Ta4VMo in I4/mmm / hybrid DFT (HSE06) / polycrystalline shear wave velocity 1.649 km s⁻¹ / ΘD (elastic) 217.4 K
Mg2GaAl2InO8 in Cm / MACE-MPA-0 (machine-learned potential) / polycrystalline shear wave velocity 4.184 km s⁻¹ / ΘD (elastic) 629.3 K
La2CuNiRu2Ge4 in C222 / DFT (r2SCAN) / polycrystalline shear wave velocity 2.523 km s⁻¹ / ΘD (elastic) 318.3 K
LiLuSeS in P1 / PET-MAD-S 1.6 (machine-learned potential) / polycrystalline shear wave velocity 2.360 km s⁻¹ / ΘD (elastic) 283.5 K
ZrVMoGa4 in I-4m2 / PET-OMat-S (machine-learned potential) / polycrystalline shear wave velocity 3.375 km s⁻¹ / ΘD (elastic) 441.8 K
IrNiCu2Ag3 in Cm / MACE-MPA-0 (machine-learned potential) / polycrystalline shear wave velocity 1.640 km s⁻¹ / ΘD (elastic) 225.0 K
La2Cu2Al5Ga in Amm2 / DFT (r2SCAN) / polycrystalline shear wave velocity 3.382 km s⁻¹ / ΘD (elastic) 414.4 K
ZrTiV3Ir in R3m / DFT (r2SCAN) / polycrystalline shear wave velocity 3.022 km s⁻¹ / ΘD (elastic) 402.4 K
CaMg2CdTeSe3 in Immm / DFT-PBEsol / polycrystalline shear wave velocity 2.548 km s⁻¹ / ΘD (elastic) 293.3 K
Zr2ZnSi in Amm2 / DFT-PBEsol / polycrystalline shear wave velocity 3.546 km s⁻¹ / ΘD (elastic) 447.7 K
AlMgZnSbO6 in R3 / DFT-PBEsol / polycrystalline shear wave velocity 4.218 km s⁻¹ / ΘD (elastic) 647.2 K
Al3GaTeSeS2 in Pm / DFT-PBEsol / polycrystalline shear wave velocity 2.015 km s⁻¹ / ΘD (elastic) 227.8 K
MnFeAl in P4/nmm / DFT-PBEsol / polycrystalline shear wave velocity 4.094 km s⁻¹ / ΘD (elastic) 600.6 K
La3AlGa4SnO14 in P3 / MACE-MPA-0 (machine-learned potential) / polycrystalline shear wave velocity 2.666 km s⁻¹ / ΘD (elastic) 374.2 K
RhPd4Pt4 in Cm / PET-OMat-S (machine-learned potential) / polycrystalline shear wave velocity 1.847 km s⁻¹ / ΘD (elastic) 250.1 K
Ba3Sr3ZrO8 in C2/m / SevenNet-l3i5 (machine-learned potential) / polycrystalline shear wave velocity 2.941 km s⁻¹ / ΘD (elastic) 359.7 K
CdAl4As2P2S in Pm / PET-OMAD-S (machine-learned potential) / polycrystalline shear wave velocity 3.126 km s⁻¹ / ΘD (elastic) 370.2 K
PtZnCo7 in Imm2 / PET-OMat-S (machine-learned potential) / polycrystalline shear wave velocity 2.753 km s⁻¹ / ΘD (elastic) 402.3 K
Pd2Pt6In in Imm2 / DFT (r2SCAN) / polycrystalline shear wave velocity 1.908 km s⁻¹ / ΘD (elastic) 256.6 K
Mn8GaGe3 in Amm2 / SevenNet-l3i5 (machine-learned potential) (remark: doubtful: it relaxed to a cell whose proportions differ from the given one's by over 8%) / polycrystalline shear wave velocity 2.753 km s⁻¹ / ΘD (elastic) 391.0 K
Fe8Si7Ge in R3 / DFT-PBEsol / polycrystalline shear wave velocity 4.575 km s⁻¹ / ΘD (elastic) 682.8 K
NbSnPb in Cc / DFT (r2SCAN) / polycrystalline shear wave velocity 2.138 km s⁻¹ / ΘD (elastic) 248.3 K
SnSiO4 in I4_1md / DFT-PBEsol / polycrystalline shear wave velocity 4.054 km s⁻¹ / ΘD (elastic) 625.5 K
NbMo2C3 in P-62c / DFT (r2SCAN) / polycrystalline shear wave velocity 4.872 km s⁻¹ / ΘD (elastic) 730.3 K